DFT results

Compound & Symmetry & Case & Theory & MLIP-predicted E$_m$(Cu_i) [eV] & 3D migration barrier of interstitial Cu (machine-learning potential) [eV] \\
\hline
AlCoO$_3$ & R3c & ion: Cu, by: interstitial & the learned potential PET-MAD (on structures that it relaxed and DFT didn't) & 4.02 & 4.02 \\
La2Be2GeO7 & P-421m & ion: Cu, by: interstitial & the learned potential PET-MAD (on structures that it relaxed and DFT didn't) & 0.67 & 0.72 \\
barium tetraborate & Pmn2$_1$ & ion: Cu, by: interstitial & the learned potential PET-MAD (on structures that it relaxed and DFT didn't) & 1.89 & 2.09 \\